DFT results

(101)-oriented PtAuSn4 surface (P4/mmm), film thickness 11.4 Å by N12 (remark: doubtful) → density of states within about 0.2 eV of the Fermi energy 0.470 states/eV per atom